First-principles data

heavily silicon-doped AlAs (F-43m, 1.4×10²¹ dopant atoms/cm³ on 6.25% of the arsenic sites) (without spin-orbit coupling, periodic arrangement of neutral dopant atoms, undoped bulk r2SCAN cell dimensions) was studied in HSE06 on r²SCAN geometries (remark: not checked against measurements), where its retained spectral weight (unfolded band, Fermi surface) equals 67 %, its site-projected band weight on Si (Fermi surface) equals 14 % and its projected weight of the undoped band on the atom to be replaced, at the Fermi surface equals 5.1 %. Within TASK on r²SCAN geometries, Ge (Fd-3m) with Zn on 0.781% of the Ge sites (3.4×10²⁰ cm⁻³) (periodic array of neutral dopants, at the undoped r2SCAN lattice, no spin-orbit coupling, conduction band edge taken at L) (remark: not checked against measurements) is found to have a retained spectral weight (unfolded band, Fermi surface) of 66 %, a site-projected band weight on Zn (Fermi surface) of 5.0 % and a projected weight of the undoped band on the atom to be replaced, at the Fermi surface of 0.8 %. Within r2SCAN meta-GGA, ZnTe (F-43m) with Sb on 6.25% of the Te sites (1.1×10²¹ cm⁻³) (periodic array of neutral dopants, at the undoped r2SCAN+rVV10 lattice, no spin-orbit coupling) (remark: not checked against measurements) is found to have a retained spectral weight (unfolded band, Fermi surface) of 67 %, a site-projected band weight on Sb (Fermi surface) of 20 % and a projected weight of the undoped band on the atom to be replaced, at the Fermi surface of 5.2 %.